Simulation summary

* bare rutile TiO2(110), ordered monolayer of the carboxylic acid C8H8O2 (R-COOH → RCOO* + H*, R = benzyl, H* on a surface anion), 2.61 molecules per nm², 1 per cell: optB88-vdW on rev-vdW-DF2 geometries (remark: this kind of calculation missed its lab check; sensitive to the slab's thickness; such changes were mostly too negative) work function change upon coating (vacuum level shift, no band bending) -1.76 eV
* the gas-phase protolysis MoF6 + PH3 → Mo(PH2)F5 + HF: ωB97M-V//ωB97X-D3(BJ) Eckart tunnelling factor κ at 100 °C for the highest TS 2.7, Eckart tunnelling factor κ at 200 °C for the highest TS 1.8, Eckart tunnelling factor κ at 300 °C for the highest TS 1.5, Eckart tunnelling factor κ at 400 °C for the highest TS 1.3
* oxygen interstitial close to the amorphous HfO₂/amorphous InGaZnO₄ interface, interface #1, 1.6 Å into a-InGaZnO₄, bonds: In ×1, O ×1, Zn ×1 for charge 0 and Hf ×1, In ×1, Zn ×1 for charge -2: TASK (remark: one site in one model; shallow levels aren't counted; includes a wider rearrangement of the stack) stable charge state at the a-InGaZnO₄ VBM 0.00 e, equilibrium charge state at EF = EC in a-InGaZnO₄ -2 e
* Hf(NH₂)F adsorbate on the Hf/N-terminated HfN(100) facet: rev-vdW-DF2 d(N–H) in the adsorbate 1.03 Å
* Pd2Al3 [P-3m1], D513 structure, in tension along [10-10], other stresses relaxed: r2SCAN meta-GGA E_strain at tensile strain ε = 15% 134.1 meV per atom, E_strain at tensile strain ε = 17.5% 168.7 meV per atom, E_strain at tensile strain ε = 20% 203.5 meV per atom, E_strain at tensile strain ε = 22.5% 237.8 meV per atom, E_strain at tensile strain ε = 25% 271.2 meV per atom
* aqueous-phase Si-C oxidation of SiF₃-CH₂SiH₃ (cluster model of either SiC or SiCO) by HO₂⁻, explicit solvation by 3 extra waters, 1 molar etchant, oxidation in more than one elementary step: DLPNO-CCSD(T)/CBS//B3LYP-D4 plus ωB97M-V/SMD solvation (remark: this method missed its lab check) Gibbs free energy of the reactant complex relative to the separated reactants at 25 °C 28.8 kJ/mol, Gibbs free energy of the first intermediate (adduct) relative to the separated reactants at 25 °C -29.9 kJ/mol, Gibbs free energy of TS2 (Si–O bond formation) relative to the separated reactants at 25 °C -3.1 kJ/mol, relative free energy at 25 °C of the adduct formed as the second intermediate, with the sum of the isolated reactants set to zero -0.9 kJ/mol, Gibbs energy of the third transition state relative to the separated reactants (C-O forms, Si-C breaks, O-O breaks and H transfer, 25 °C) 87.0 kJ/mol, ΔGPC relative to isolated reactants (T = 25 °C) -369.9 kJ/mol
* an O vacancy with added 2 F near the interface of monoclinic HfO2(001) on amorphous SiO2, 0.6 Å into the amorphous SiO2 from interface 1: HISS (remark: one site in one model; involves a charge at which the stack's own anions bond to each other; the same calculation in HSE06 missed its lab check) Et − EV (+2/0, m-HfO₂) 1.51 eV
* gas-phase ion-pair formation e⁻ + PH2(hmds) → PH(hmds)⁺ + H⁻ + e⁻, hmds: bis(trimethylsilyl)amido: r²SCAN-D4//ωB97X-D3(BJ) (remark: not checked against measurements) Eth (thermochemical, 0 K) 8.87 eV
* the gas-phase protolysis Ta(NH2)I4 + NH3 → Ta(NH2)2I3 + HI: PBE0-D3(BJ)//ωB97X-D3(BJ) (remark: the same calculation in ωB97M-V missed its lab check on transition metals' reaction enthalpies) ΔH of reaction at 298 K 34.8 kJ/mol
* Al monomer at a close-packed step on Pt(100): transition-state theory on r²SCAN+rVV10 (remark: this method missed its lab check on barriers; the program warned about an electronic state) adatom jump rate per path on the terrace at 25 °C 6.3e-10 s⁻¹, adatom jump rate per path on the terrace at 100 °C 1.8e-05 s⁻¹, adatom jump rate per path on the terrace at 250 °C 2.1 s⁻¹, adatom jump rate per path on the terrace at 400 °C 1400 s⁻¹
* ordered AlSb₀.₁₂₅As₀.₈₇₅ [#216], H at the As position (H_As), ordered-alloy host, defect on the 24g Wyckoff position with 4 Al neighbours (mean distance 2.47 Å), growth extreme that favours the defect, μ_H − μ_H(elemental) = -0.71 eV, μ_As − μ_As(elemental) = -1.25 eV: r²SCAN with HSE06 band edges (remark: not checked against measurements) formation energy (charge +2, Fermi level at VBM) 1.55 eV, formation energy (charge +1, Fermi level at VBM) 2.36 eV, formation energy (charge 0, Fermi level at VBM) 2.82 eV, formation energy (charge -1, Fermi level at VBM) 4.36 eV, formation energy (charge -2, Fermi level at VBM) 6.07 eV, ΔHf (EF = E_VBM + Eg/2) 2.82 eV
* chlorine-terminated silicon (111) with one chlorine atom on each outermost silicon atom, C atom (in C4H10AlO; bonded to 3 H and C; one of 2 alike) of reacted AlMe2(OiPr) (split into C4H10AlClO (with Cl from the slab, with no bond to the surface) and CH3 (on Si)), coverage 0.87 × 10¹⁴ cm⁻²: r²SCAN+rVV10 (remark: other products may be lower) length of the C–H bond 1.09 Å, bond length d(C-C) 1.52 Å, vertical offset Δz from the highest non-H atom of the pre-adsorption surface 3.6 Å
* near-surface diffusion of O away from the bulk in Al/Co-terminated CoAl(110), least strongly bound atom of the O adlayer (4.4 nm⁻², 3 per cell), from its lowest-energy site within 2.15 Å below the surface to its lowest-energy adsorption site, other adatoms remaining on the surface: r²SCAN+rVV10 + harmonic transition-state theory on rescaled rev-vdW-DF2 geometries and vibrations (remark: not checked against measurements; the slab may have a lower magnetic state; a lower route may have been missed; the saddle leads to a state with another adatom moved) common logarithm of the first-order rate constant (s⁻¹) at 200 °C 5.5, common logarithm of the first-order rate constant (s⁻¹) at 300 °C 6.8, common logarithm of the first-order rate constant (s⁻¹) at 400 °C 7.7
* In-Ga-Zn oxide (amorphous, 2:1:1 metal atomic ratio), O atom (bonded to 3 In and 1 Ga at 1.92 to 2.39 Å), quenched sample no. 8, free of defects: LAK on r²SCAN geometries (remark: such values missed their lab check; a learned potential made the glass) ¹⁷O NMR quadrupolar coupling parameter C_Q 2.48 MHz
* decomposition of NH₃* to NH₂* + H* over Ir(211) in the presence of coadsorbed cyclopentadienyl (Cp) at 1.6 nm⁻², 1.82 nm² of surface per periodic cell: rev-vdW-DF2 (remark: this method missed its lab check on clean surfaces' barriers) activation energy (Ea) relative to the adsorbed reactant state 0.98 eV, reverse activation barrier from the separately adsorbed products 1.66 eV
* Cu-doped Ru(10-11) (one substitutional dopant, site 2.3 Å below the surface): RPBE on rescaled rev-vdW-DF2 geometries (remark: the same calculation in rev-vdW-DF2 missed its lab check on pure metals) substitution energy of Cu for Ru relative to bulk Cu and bulk Ru 1.07 eV, energy of segregation from the corresponding site 4.4 Å deep to this site (negative if favorable) 0.24 eV
* wurtzite GaN [P63mc], As on N's site next to Mn on Ga's site, charge +2, spin 1, about C3v symmetry, nucleus: Mn with 3 N at 1.80 to 1.81 Å and 1 As at 2.23 Å, part of the defect and with the most spin: r²SCAN on HSE06 geometries net unpaired spin inside the atomic Voronoi polyhedron 2.133 electrons
* gas-phase silylation Cu(dmap)2 + SiH2Cl2 → Cu(SiHCl2)(dmap) + Hdmap, Hdmap: 1-dimethylamino-2-propanol, dmap: 1-dimethylamino-2-propoxide: ωB97X-D3(BJ) transition-state entropy at 298 K and 1 bar (relative to the separated reactants, doublet path, step 1 of 2) -179.7 J/(mol K), zero-point contribution to the transition-state enthalpy (relative to the separated reactants, doublet path, step 1 of 2) -3.3 kJ/mol
* α-cristobalite SiO2(101) with 4.9 single silanols per nm², O atom (in C6H18N3O3Zr; bonded to O and C; accepting an H bond from O) of the adsorbed product of the step O-Zr(NMe2)3* + O3 → O-Zr(NMe2)2(NMeCH2-OOOH)* (earlier: Zr(NMe2)4 binds at O-H and loses NMe2 as HNMe2), coverage 0.61 per nm²: r²SCAN on r²SCAN+rVV10 geometries (remark: the product may have lower forms) O Bader charge (ground state) -0.58 e
* sinoite (Si₂N₂O), Cr at the Si position (Cr_Si), charge -2, spin 2, about C1 symmetry, nucleus: Si with 1 O at 1.63 Å and 3 N at 1.64 to 1.74 Å, 3.04 Å from the atom with the most spin: r²SCAN on HSE06 geometries net unpaired spin inside the atomic Voronoi polyhedron 0.015 electrons
* amorphous In-Zn-O with In:Zn = 2:1, Zn atom (neighbours O at 2.00, 2.01, 2.13 and 2.32 Å; H at 1.74 Å; nearest metal In at 3.11 Å; 1.74 Å from the defect) at an O vacancy with one H 3.3 Å away (charge -1; as H on metal; the missing O was bonded to 3 In and 1 Zn; the metals nearest to the vacant site are In at 1.8 Å, In at 1.9 Å, In at 2.0 Å, In at 3.4 Å and In at 3.5 Å): LAK on r²SCAN geometries (remark: such values missed their lab check; a learned potential made the glass; metals trap two of the electrons, and in HSE06 such forms are almost never as stable as charge +1) QCC C_Q for Zn-67 12.3 MHz, η (EFG) 0.56
* reconstructed bare β-Si₃N₄(0001), recoil ejection of Si from the surface, kick along the outward normal to the Si atom, which has 3 Si-N bonds to the surface and lies 0.66 Å below the highest atom, 1.50 nm² cell at 0 K, one trajectory after a recoil of 17.81 eV, the departing fragment being the kicked atoms with any ligands that hung on them, less any that have broken away: r²SCAN molecular dynamics kinetic energy of the departing fragment along the surface normal at t = 44.06 fs 3.09 eV, kinetic energy of the departing fragment along the surface normal at t = 58.09 fs 0.87 eV, kinetic energy of the departing fragment along the surface normal at t = 76.22 fs 3.44 eV, kinetic energy of the departing fragment along the surface normal at t = 87.84 fs 1.34 eV
* m-ZrO₂, complex formed by the O self-interstitial and Hf at the Zr position (Oᵢ–Hf_Zr), charge -2, atom: O with 3 Zr at 2.09 to 2.19 Å and 5 O at 2.36 to 2.62 Å, part of the defect: PBEsol ΔSCF on r²SCAN geometries (remark: such values missed their lab check) O 1s XPS chemical shift vs. the mean of all oxygen sites in the defect-free crystal -1.26 eV
* amorphous In-Zn oxide (In:Zn = 1:2), Zn atom (bonded to 4 O; 2.87 Å from the defect) at interstitial H (charge +1; as a hydroxyl; nearest metals Zn at 2.2 Å, In at 2.5 Å, In at 2.7 Å, Zn at 2.8 Å and Zn at 2.9 Å): r2SCAN meta-GGA (remark: not checked against measurements; a learned potential made the glass; without the cell's charged background, about 0.2 eV higher per unit of positive charge; with the core hole its sign may differ) initial-state Zn 1s core-level shift (CLS) from the mean Zn binding energy in the defect-free film -0.04 eV, initial-state Zn 1s core-level shift (CLS) from the same atom's binding energy in the pristine structure -0.11 eV
* zinc-blende GaP, interstitial H (Hᵢ), spin state with total moment 1 μB for defect charge 0 and 0 μB for defect charge -1, metastable form of the defect at charge 0: HSE06 hybrid DFT (remark: one charge is never the lowest (negative U); such values missed their lab check) energy released on relaxing charge state 0 from the equilibrium geometry of charge state -1 to its own 0.52 eV, electron–phonon coupling strength (Huang–Rhys factor) in charge state 0, from the geometry of charge state -1 30, effective vibrational quantum ħΩ at charge 0 along the generalized coordinate Q between charge states 0 and -1 17 meV, energy released on relaxing charge state -1 from the equilibrium geometry of charge state 0 to its own 0.42 eV, electron–phonon coupling strength (Huang–Rhys factor) in charge state -1, from the geometry of charge state 0 20, effective vibrational quantum ħΩ at charge -1 along the generalized coordinate Q between charge states 0 and -1 20 meV
* reaction Si3H8* → SiH3SiH2* + SiH3* on Si-terminated IrSi(011) (axes b < a < c) precovered with 8.9 Cl per nm², 1.57 nm² of surface per periodic cell: optB88-vdW//rev-vdW-DF2 (remark: the same calculation in rev-vdW-DF2 missed its lab check on clean surfaces' barriers; only an estimate, as no saddle converged) activation energy (Ea) relative to the adsorbed reactant state 2.75 eV, reverse activation barrier from the separately adsorbed products 4.34 eV, transition-state energy referenced to the vapor-phase reactant 2.18 eV
* an In vacancy near the interface of Al2O3 on In-terminated InP(001), 0.2 Å into the InP from interface 1, the upper cation-terminated (001) face of InP against Al2O3, at a site bonded to 3 O + 2 P: HSE06 hybrid DFT (remark: one site in one model) total spin magnetization in charge state -1 0.00 Bohr magnetons, shortest O-P distance across the vacancy in charge state -1 1.68 Å
* α-Al₂O₃, Ta at the Al position (Ta_Al), charge -3, spin 1/2, about C1 symmetry, nucleus: Ta with 6 O at 2.10 to 2.24 Å, part of the defect and with the most spin: DD-PBE0 on HSE06 geometries (remark: transition-metal guests' couplings missed their lab check; this charge is never the stable one; the orbital term is left out, and may be large; the isotropic part lacks core polarization) ¹⁸¹Ta anisotropic hyperfine parameter b (A∥ = a + 2b) -52.5 MHz
* Si₃H₈* → SiH₃SiHSiH₃* + H* reaction on dmap-precovered (1.9 dmap/nm²) NiSi(111) with Ni/Si termination, 1.54 nm² cell, dmap: 1-dimethylamino-2-propoxide: rev-vdW-DF2 (remark: this method missed its lab check on clean surfaces' barriers; the layer has a lower arrangement that the search missed; any barrier to entering the layer is left out) transition-state energy referenced to the vapor-phase reactant -0.43 eV
* gaseous CoMe2, name: dimethylcobalt: G0W0@ωB97X-D3(BJ)//ωB97X-D3(BJ) (remark: not checked against measurements) binding energy of occupied level 1 counted down from the HOMO, degenerate levels counted once 8.8 eV, binding energy of occupied level 2 counted down from the HOMO, degenerate levels counted once 9.2 eV, binding energy of occupied level 3 counted down from the HOMO, degenerate levels counted once 10.0 eV, binding energy of occupied level 4 counted down from the HOMO, degenerate levels counted once 10.4 eV, binding energy of occupied level 5 counted down from the HOMO, degenerate levels counted once 10.4 eV, binding energy of occupied level 6 counted down from the HOMO, degenerate levels counted once 11.0 eV
* antipolar Pbca phase of HfO₂ with Na substituted on 6.25% of the cation sites and 4.69% of the O sites vacant for charge compensation, fully relaxed, single Hf₃₀Na₂O₆₁ SQS: r²SCAN+rVV10 (remark: not checked against measurements) shortest lattice parameter of the pseudocubic cell 4.990 Å, second-longest pseudocubic lattice parameter 5.096 Å, longest pseudocubic lattice parameter 5.211 Å
* Ti₃AlC(001)/amorphous HfO₂/Ti₃AlC(001), Al atom (bonded to 1 N at 1.84 Å and 7 Ti at 2.79 to 3.17 Å; bonded to the added N; in the electrode's outer plane) at N on O's site (1.6 Å into the amorphous HfO2 from the electrode's outer plane) in a stack: LAK ΔSCF on r²SCAN geometries (remark: atoms' shifts narrowly missed their lab check; one small model of the interface; the stack's own moments are left out; the frozen core made Al's shifts 12% off in test molecules) change in the same atom's Al 2p binding energy on introducing the defect -0.45 eV